Computed values

the C interstitial solute at the 64° (8 -9 1 12)/(3 2 -5 -18) asymmetric GB in hcp-Ru (site ranked 32 of 106 by stability with a machine-learned interatomic potential (1 = most stable), 0.8 solute atoms/nm²) was studied in RPBE (remark: not checked against measurements), where its segregation energy from its most stable site in bulk Ru (negative if bound) equals -0.83 eV.